Computed values

CoCrLuSi₂(001) surface [P4/nmm] | r2SCAN | E_surf 1.91 J m-2
SnHgBaTe₄(130) surface [I222] | r²SCAN+rVV10 (remark: may be polar) | E_surf 0.44 J m-2
CoCaH₃(111) surface [Pm-3m] | r2SCAN | E_surf 1.46 J m-2
Pt₃MgO₄(201) surface [Cmmm] | r2SCAN | E_surf 1.28 J m-2
NbP(114) surface [I4₁md] | r2SCAN | E_surf 2.46 J m-2
Ca₃SiO₅(21-32) surface [P6₃mc] | r2SCAN (remark: perhaps lowered by a distortion) | E_surf 1.38 J m-2
La₂O₃(001) surface [Pbcn] | r2SCAN | E_surf 0.92 J m-2
Ru₂B₃(20-21) surface [P6₃/mmc] | r2SCAN | E_surf 2.82 J m-2
CuCdAlTe3 [Cm], (010) surface | r²SCAN+rVV10 | E_surf 0.45 J m-2
Mn₂V₄C₅(10-1) surface [C2/m] | r2SCAN | E_surf 1.66 J m-2
Nb₃Te(210) surface [Pm-3n] | r2SCAN | E_surf 1.90 J m-2
ordered TlSbSe₀.₅S₁.₅(10-1) surface [P-1] | r²SCAN+rVV10 (remark: perhaps lowered by a distortion) | E_surf 0.26 J m-2
PtZr₄Si₄(30-2) surface [P2₁/c] | r2SCAN | E_surf 1.68 J m-2
RuFe(0001) surface [P6₃/mmc] | r2SCAN | E_surf 2.25 J m-2
Co₃Si₅(10-17) surface [R-3m], non-spin-polarized | r2SCAN | E_surf 1.77 J m-2
NiFe₃Y₆(20-3) surface [Cm] | r2SCAN | E_surf 0.93 J m-2
Ru₂SrO₆(0001) surface [P-31m] | r2SCAN | E_surf 0.87 J m-2
SnPb₃AuRb₂Cs(100) surface [Pmn2₁], same orientation, cut at a different position | r²SCAN+rVV10 | E_surf 0.34 J m-2
AlBO₃(11-1) surface [C2/c] | r2SCAN | E_surf 1.24 J m-2
chalcopyrite InLiS₂(111) surface [I-42d] | r²SCAN+rVV10 | E_surf 0.78 J m-2
cubic Sr₂Si(331) surface | r2SCAN | E_surf 0.58 J m-2
FeLuSi₂(170) surface [Cmcm] | r2SCAN | E_surf 1.36 J m-2
rock-salt ScAs(100) surface [Fm-3m] | r2SCAN | E_surf 0.74 J m-2
Cd2Cr4TeS7 [R3m], (01-12) surface | r2SCAN (remark: may be polar) | E_surf 0.76 J m-2
OsTiSrKO₆(110) surface [F-43m] | r²SCAN+U | E_surf 1.38 J m-2
BaSb₂O₆(10-12) surface [P-31m] | r2SCAN | E_surf 0.88 J m-2
Mo₃VMgN₆(11-22) surface [P-6c2] | PBEsol | E_surf 2.22 J m-2
Al₂Ge₂O₇(100) surface [P2/m] | r2SCAN | E_surf 1.07 J m-2
HgKAs(11-23) surface [P6₃/mmc] | r²SCAN+rVV10 | E_surf 0.49 J m-2
Cu3Au-type Pt₃Zr(211) surface | r2SCAN | E_surf 2.24 J m-2
MnNbSi(111) surface [Pnma] | r2SCAN | E_surf 2.50 J m-2
AlGaZnAs₂S(01-13) surface [P3m1] | r2SCAN | E_surf 0.79 J m-2